First-principles data

gas-phase Ir(Me-amd)(CO)2 + HI → IrI(CO)2 + HMe-amd, HMe-amd: N,N'-dimethylacetamidine, Me-amd: N,N'-dimethylacetamidinate by PW6B95-D3(BJ)//ωB97X-D3(BJ) (remark: the same calculation in ωB97M-V missed its lab check on transition metals' reaction enthalpies) → molar reaction enthalpy Δ_rH at T = 298 K 40.7 kJ mol⁻¹